indium solute at the Σ9 (114)[1-10] coincidence-site-lattice symmetric tilt boundary in bcc molybdenum, Mo-site substitution at the site of greatest compression, GB area per solute 0.84 nm² | r²SCAN (remark: this method missed its lab check) | solute binding energy relative to a substitutional site in bulk Mo, negative if bound: -0.24 eV